Computed values

Q: What does transition-state theory on r2SCAN+rVV10 (no better than guessing on published processes) give for the initial uptake of (1-ethyl-1,4-cyclohexadiene)(ethylbenzene)ruthenium after the inhibitor butylphosphonic acid (100 Pa; a full layer wherever it stays) on clean ruthenium (0001) versus OH-terminated amorphous SiO2 (4.1 OH/nm²) (precursor supplied at 10 Pa) (remark: this method missed its lab check on sticking probabilities; first steps on ideal surfaces, not a film's selectivity; one patch of a glass that a learned potential made; the reference surface relaxed to a lower form; the slab has a lower form; this approach missed its lab check on selectivity; uptake on Ru(0001) may be too low; uptake on SiO2 may be too low)?
A: The log10 of the uptake rate on Ru(0001) over that on SiO2 (150 °C) is -44.0 and the log10 of the uptake rate on Ru(0001) over that on SiO2 (250 °C) is -36.5.